When Sr on Hf's site next to Ta on Hf's site in HfO2 (Pca21) (charge 0, spin 1/2, about C1 symmetry, nucleus: Hf with 7 O at 2.01 to 2.31 Å, 2.08 Å from the atom with the most spin) is calculated with r²SCAN on HSE06 geometries (remark: this charge is never the stable one; the electron may be partly the host's own), the net spin on the atom (in its Voronoi cell) is -0.011 electrons.
When the reaction Si-O-H* + Zr(NMe2)4 → Si-O-Zr(NMe2)3* + HNMe2 (next cycle's ligand exchange; following O-H* + SiCl4 → O-SiCl3* + HCl and then O-SiCl3* + H2O → O-SiCl2(OH)* + HCl and then O-SiCl2(OH)* + H2O → O-SiCl(OH)2* + HCl and then O-SiCl(OH)2* + H2O → O-Si(OH)3* + HCl; the grafted Si is bonded to one O of the surface) on α-cristobalite SiO₂(101) surface with 4.9 single silanol groups/nm² (1.63 nm² cell) is calculated with r²SCAN+rVV10, the length of the new Zr-O bond in the product is 2.01 Å.